[LDA] nickel carbide (Ni3C) (space group R-3c): volume = 9 Å³ per atom